{"compound": "hexagonal Ba2Zn2SiPb", "space_group": "P-6m2", "system": "shear strain of +1.5% between the [1-100] and [11-20] directions", "method": "DFT-r2SCAN", "mean distance to the nearest neighbour [Å]": 2.925, "shortest distance from Si to its first shell of neighbours [Å]": 2.611, "longest distance from Si to its first shell of neighbours [Å]": 2.672}